First-principles data

| formula | space group | functional | result | lab value |
|---|---|---|---|---|
| CuSe | Fm-3m, no. 225 | PBEsol | lattice constant a 5.052 Å; density 7.340 g/cm³; mean distance to the nearest neighbour 2.526 Å | CuSe (α, klockmannite, P63/mmc): density = 6.03 g/cm³ (directly measured density) |
| DyGdNi₂B₈ | I4/mmm, no. 139 | PBE+U | lattice constant a 7.550 Å; lattice constant c 8.534 Å | - |
| SnMgO₂ | P2₁/m, no. 11 | PBEsol | lattice constant a 4.980 Å; lattice constant b 3.516 Å; lattice constant c 7.459 Å; density 4.570 g/cm³; mean distance to the nearest neighbour 2.035 Å; β of the conventional cell 103.1 ° | - |
| Hf2P3I3 | Pm | r2SCAN+D3(BJ) | lattice constant a 6.068 Å; lattice constant b 3.820 Å; lattice constant c 9.248 Å; density 6.461 g/cm³; mean distance to the nearest neighbour 2.614 Å; β of the conventional cell 95.21 ° | - |